Computed values

Formula  Case  Method  Remark  Result
β-Si3N4(0001) with 6.0 Si-H and 6.0 NH per nm²  aniline adsorbed, 1.50 nm² cell  transition-state theory on HSE06-D3(BJ)//r²SCAN+rVV10  not checked against measurements  Arrhenius activation energy for molecular desorption (250 °C) 0.64 eV; log10 k_des (k_des in s⁻¹) for desorption of the intact molecule at 150 °C 9.3; log10 k_des (k_des in s⁻¹) for desorption of the intact molecule at 250 °C 10.8; log10 k_des (k_des in s⁻¹) for desorption of the intact molecule at 350 °C 11.7; log10 k_des (k_des in s⁻¹) for desorption of the intact molecule at 450 °C 12.4
bare TiN(100)  diethylzinc adsorbed, 1.16 nm² cell  transition-state theory on rev-vdW-DF2//r²SCAN+rVV10  not checked against measurements  Arrhenius activation energy for molecular desorption (250 °C) 0.83 eV; log10 k_des (k_des in s⁻¹) for desorption of the intact molecule at 150 °C 7.4; log10 k_des (k_des in s⁻¹) for desorption of the intact molecule at 250 °C 9.3; log10 k_des (k_des in s⁻¹) for desorption of the intact molecule at 350 °C 10.6; log10 k_des (k_des in s⁻¹) for desorption of the intact molecule at 450 °C 11.5
amorphous SiO2 with 4.1 OH per nm²  RuO4 adsorbed on a full inhibitor layer of benzotriazole (bound by benzotriazole + OH* → C6H4N3* + H2O; 2.1 per nm²), less one molecule per cell,, 1.45 nm² cell  transition-state theory on HSE06-D3(BJ)//r²SCAN+rVV10  not checked against measurements; one patch of a glass that a learned potential made; the reference layer relaxed to a lower form; the slab has a lower form; with estimated vibrations  Arrhenius activation energy for molecular desorption (250 °C) 0.42 eV; log10 k_des (k_des in s⁻¹) for desorption of the intact molecule at 150 °C 10.3; log10 k_des (k_des in s⁻¹) for desorption of the intact molecule at 250 °C 11.3; log10 k_des (k_des in s⁻¹) for desorption of the intact molecule at 350 °C 12.0
amorphous Al2O3 with 7.2 OH per nm²  trimethylindium adsorbed, 1.11 nm² cell  transition-state theory on r²SCAN+rVV10  not checked against measurements; includes a surface proton's move; one patch of a glass that a learned potential made; the slab has a lower form  Arrhenius activation energy for molecular desorption (250 °C) 1.20 eV; log10 of the pre-exponential factor for molecular desorption in s⁻¹ at 250 °C 18.0; log10 k_des (k_des in s⁻¹) for desorption of the intact molecule at 150 °C 3.6; log10 k_des (k_des in s⁻¹) for desorption of the intact molecule at 250 °C 6.4; log10 k_des (k_des in s⁻¹) for desorption of the intact molecule at 350 °C 8.3; log10 k_des (k_des in s⁻¹) for desorption of the intact molecule at 450 °C 9.6
clean W(110)  MoO2Cl2 adsorbed on a full inhibitor layer of butanal (bound by butanal → C4H7O* + ½ H2; 4.0 per nm²), 1.48 nm² periodic slab model  transition-state theory on optB88-vdW//r²SCAN+rVV10  not checked against measurements; with estimated vibrations  Arrhenius activation energy for molecular desorption (400 °C) 1.23 eV; log10 k_des (k_des in s⁻¹) for desorption of the intact molecule at 250 °C 6.1; log10 k_des (k_des in s⁻¹) for desorption of the intact molecule at 400 °C 8.8; log10 k_des (k_des in s⁻¹) for desorption of the intact molecule at 550 °C 10.5
bare Ru(0001)  tricarbonyl(trimethylenemethane)ruthenium adsorbed on a full inhibitor layer of pyridine (bound by pyridine → pyridine*; 2.5 per nm²), 1.57 nm² cell  transition-state theory on r²SCAN+rVV10  not checked against measurements; with estimated vibrations  Arrhenius activation energy for molecular desorption (250 °C) 0.56 eV; log10 of the pre-exponential factor for molecular desorption in s⁻¹ at 250 °C 17.6; log10 k_des (k_des in s⁻¹) for desorption of the intact molecule at 150 °C 10.8; log10 k_des (k_des in s⁻¹) for desorption of the intact molecule at 250 °C 12.1; log10 k_des (k_des in s⁻¹) for desorption of the intact molecule at 350 °C 13.0
clean Mo(110)  MoOCl4 adsorbed on a full inhibitor layer of (dimethylamino)trimethylsilane (bound by SiMe3(NMe2) → SiC5H14N* + ½ H2; 2.0 per nm²), less one molecule per cell,, 1.54 nm² periodic slab model  transition-state theory on r²SCAN+rVV10  not checked against measurements; with estimated vibrations  Arrhenius activation energy for molecular desorption (400 °C) 7.09 eV; log10 of the pre-exponential factor for molecular desorption in s⁻¹ at 400 °C 17.6; log10 k_des (k_des in s⁻¹) for desorption of the intact molecule at 250 °C -50.8; log10 k_des (k_des in s⁻¹) for desorption of the intact molecule at 400 °C -35.5; log10 k_des (k_des in s⁻¹) for desorption of the intact molecule at 550 °C -25.9
a-HfO2 (6.7 OH/nm²)  dimethylbis(methylcyclopentadienyl)hafnium adsorbed on a full inhibitor layer of aniline (bound by aniline + OH* → C6H6N* + H2O; 4.2 per nm²), less one molecule per cell,, 1.19 nm² periodic slab model  transition-state theory on rev-vdW-DF2//r²SCAN+rVV10  not checked against measurements; one patch of a glass that a learned potential made; with estimated vibrations  Arrhenius activation energy for molecular desorption (250 °C) 0.60 eV; log10 k_des (k_des in s⁻¹) for desorption of the intact molecule at 150 °C 11.2; log10 k_des (k_des in s⁻¹) for desorption of the intact molecule at 250 °C 12.6